rutile germanium oxide, interstitial zinc atom (Zn(i)), atoms exchanged with reservoirs of the pure elements
functional: rev-vdW-DF2 with HSE06 band edges
remark: a lower state may be missing; not checked against measurements
defect formation enthalpy with the Fermi energy at midgap: 1.69 eV
equilibrium charge state for a mid-gap Fermi level: 2 e

tetragonal lead titanium oxide, arsenic replacing titanium (As(Ti)), atoms exchanged with reservoirs of the pure elements
functional: r2SCAN with HSE06 band edges
remark: not checked against measurements
defect formation enthalpy with the Fermi energy at midgap: 6.77 eV
equilibrium charge state for a mid-gap Fermi level: 1 e

anatase TiO2 [I41/amd], Br on O's site, with the pure elements as reservoirs
functional: rev-vdW-DF2 with HSE06 band edges
remark: not checked against measurements
defect formation enthalpy with the Fermi energy at midgap: 3.74 eV
equilibrium charge state for a mid-gap Fermi level: 1 e

cubic yttrium(III) oxide [Ia-3, no. 206], gallium replacing yttrium (Ga(Y)), Wyckoff site 8a, coordination number 6 with O ligands, mean distance 2.28 Å, each chemical potential equal to the energy per atom of the pure element
functional: HSE06
remark: a hybrid suits this metal reservoir poorly; not checked against measurements
defect formation enthalpy with the Fermi energy at midgap: 5.75 eV
equilibrium charge state for a mid-gap Fermi level: 0.00 e
defect formation energy at the valence band maximum (q = 0): 5.75 eV
defect formation energy at the valence band maximum (q = -2): 14.99 eV

rhombohedral antimony tritelluride, interstitial silicon atom (Si(i)), atoms exchanged with reservoirs of the pure elements
functional: rev-vdW-DF2 with HSE06 band edges
remark: an unsure finite-size correction; a lower state may be missing; not checked against measurements
defect formation enthalpy with the Fermi energy at midgap: 1.71 eV
equilibrium charge state for a mid-gap Fermi level: 2 e

polar orthorhombic zirconium oxide, aluminum replacing zirconium (Al(Zr)), atoms exchanged with reservoirs of the pure elements
functional: HSE06
remark: a hybrid suits this metal reservoir poorly; not checked against measurements
defect formation enthalpy with the Fermi energy at midgap: 3.54 eV
equilibrium charge state for a mid-gap Fermi level: -1 e
defect formation energy at the valence band maximum (q = +1): 3.55 eV
defect formation energy at the valence band maximum (q = -1): 6.31 eV

rhombohedral YOF [R-3m], P on O's site, with the pure elements as reservoirs
functional: HSE06
remark: not checked against measurements
defect formation enthalpy with the Fermi energy at midgap: 8.48 eV
equilibrium charge state for a mid-gap Fermi level: 1 e
defect formation energy at the valence band maximum (q = +3): -0.91 eV
defect formation energy at the valence band maximum (q = +1): 5.17 eV
defect formation energy at the valence band maximum (q = -1): 12.00 eV

3C-silicon carbide, ruthenium replacing silicon (Ru(Si)), atoms exchanged with reservoirs of the pure elements
functional: rev-vdW-DF2 with HSE06 band edges
remark: not checked against measurements
defect formation enthalpy with the Fermi energy at midgap: 4.06 eV
equilibrium charge state for a mid-gap Fermi level: 0.00 e

boron carbide (B4C) [Cm, no. 8], interstitial phosphorus atom (P(i)), atoms exchanged with reservoirs of the pure elements
functional: r2SCAN with HSE06 band edges
remark: a lower state may be missing; not checked against measurements
defect formation enthalpy with the Fermi energy at midgap: 6.67 eV
equilibrium charge state for a mid-gap Fermi level: 0.00 e

beta-Si3N4 [P63/m], Cd on Si's site, with the pure elements as reservoirs
functional: rev-vdW-DF2 with HSE06 band edges
remark: not converged with the cell's size; not checked against measurements
defect formation enthalpy with the Fermi energy at midgap: 5.57 eV
equilibrium charge state for a mid-gap Fermi level: -2 e

alpha-Al2O3 [R-3c], interstitial Fe, with the pure elements as reservoirs
functional: HSE06
remark: a lower state may be missing; a hybrid suits this metal reservoir poorly; not checked against measurements
defect formation enthalpy with the Fermi energy at midgap: 5.09 eV
equilibrium charge state for a mid-gap Fermi level: 2 e
defect formation energy at the valence band maximum (q = +4): -5.11 eV
defect formation energy at the valence band maximum (q = +3): -4.95 eV
defect formation energy at the valence band maximum (q = +2): -3.02 eV
defect formation energy at the valence band maximum (q = +1): 1.60 eV

rhombohedral LaAlO3 [R-3c], H on O's site, with the pure elements as reservoirs
functional: r2SCAN with HSE06 band edges
remark: not checked against measurements
defect formation enthalpy with the Fermi energy at midgap: 3.98 eV
equilibrium charge state for a mid-gap Fermi level: 1 e

cubic indium sesquioxide, vanadium replacing indium, 24d site, coordinated by 6 O at 2.19 Å on average, elemental reservoirs
functional: r2SCAN with HSE06 band edges
remark: not checked against measurements
defect formation enthalpy with the Fermi energy at midgap: -3.70 eV
equilibrium charge state for a mid-gap Fermi level: 2 e

GeSi3 [P-4m2, no. 115], strontium replacing silicon (Sr(Si)), ordered alloy, Wyckoff 2g, site coordination 2 Si + 2 Ge, d_avg = 2.38 Å, all Δμ = 0 vs. the pure elements
functional: r2SCAN with HSE06 band edges
remark: not converged with the cell's size; not checked against measurements
defect formation enthalpy with the Fermi energy at midgap: 2.92 eV
equilibrium charge state for a mid-gap Fermi level: 0.00 e

paratellurite (tellurium dioxide), interstitial fluorine atom (F(i)), atoms exchanged with reservoirs of the pure elements
functional: r2SCAN with HSE06 band edges
remark: a lower state may be missing; not checked against measurements
defect formation enthalpy with the Fermi energy at midgap: -1.34 eV
equilibrium charge state for a mid-gap Fermi level: -1 e

B-tantalum(V) oxide, hydrogen replacing oxygen (H(O)), Wyckoff position 8f, coordinated by 2 Ta at 1.92 Å on average, all Δμ = 0
functional: HSE06
remark: not checked against measurements
defect formation enthalpy with the Fermi energy at midgap: 3.06 eV
equilibrium charge state for a mid-gap Fermi level: 1 e
defect formation energy at the valence band maximum (q = +1): 0.68 eV
defect formation energy at the valence band maximum (q = 0): 5.10 eV